r²SCAN run on Cl at the Σ9 symmetric tilt boundary with GB plane (221) and tilt axis [1-10] in bcc W, site of lowest segregation energy, one solute atom per 0.90 nm² finished: nearest W neighbour distance from the Cl solute = 2.41 angstrom, Bader partial charge of the Cl impurity atom = -0.81 e, Voronoi volume of the Cl solute = 17.2 Å^3